Mo3InTe3 in P6_3/m (under uniaxial strain of -1% in the [11-20] direction) was studied in HSE06, where its computed E_gap equals 0.00 eV. Experimentally, unstrained Mo3InTe3 (P63/m) has a band gap of 0 eV (a metal, no gap).